| Crystal | Symmetry | System | Method | Remark | Electron affinity (EA) [eV] | experimental value |
|---|---|---|---|---|---|---|
| (100) Mg2Cd2HgTeSe4 surface | C2 | 14.5 Å film | GGA-PBEsol | doubtful: the cells may differ in a second way, such as a distortion that only some of them made, so their differences needn't come from the stated change | 4.7 | - |
| Mo3SSe3Te2 | Cm | sheet, 1 layer | HSE06@PBE | doubtful | 3.4 | - |
| (010) AgGaSeTe surface | Cm | 4.0 Å film | r2SCAN+rVV10 | - | 4.3 | - |
| (0001) beta-Si3N4 surface | P6_3/m | 7.3 Å film | GGA-PBE | - | 3.9 | Si3N4 (amorphous): electron affinity 2.1 eV |
| (110) ordered In0.5Ga0.5N surface | I-42d | 6.8 Å film | GGA-PBEsol | - | 4.5 | - |
| (11-20) SnSi2Ge3 surface | P3m1 | 8.1 Å film, hydrogen-capped | GGA-PBEsol | - | 3.4 | - |
| (11-20) CdHg2SeTe2 surface | P3m1 | 6.9 Å film | r²SCAN | - | 4.0 | - |
| ordered HfS0.5Se1.5 | P-3m1 | 2D slab, 1 layer | PBE+D3(BJ) | - | 5.0 | - |
| Cs2PdI6 | I4/mmm | (100) surface, 8.9 Å film | GGA-PBEsol | - | 5.0 | - |
| YScN2 | - | (110) surface slab, about 10 Å thick ({100} on the underlying cubic axes) | LDA | - | 3.5 | - |
| (100) B-type Sc2O3 surface | C2/m | 4.3 Å film | GGA-PBEsol | - | 2.2 | - |
| (001) rocksalt PbSe surface | Fm-3m | 12.5 Å film | rSCAN | - | 3.4 | PbSe (Fm-3m): electron affinity 4.2 eV |
| β-H2CdO2 | - | 2D slab, 1 layer | LDA | - | 2.1 | - |
| (11-20) ordered Si0.5Sn0.5 surface | P3m1 | 8.5 Å film, hydrogen-capped | LDA | - | 3.7 | - |
| CdHgSeTe | R3m | (11-20) surface, 4.5 Å film | GGA-PBEsol | - | 3.7 | - |
| (100) CdZn2S2Se surface | I-4m2 | 9.9 Å film | r²SCAN | - | 3.8 | - |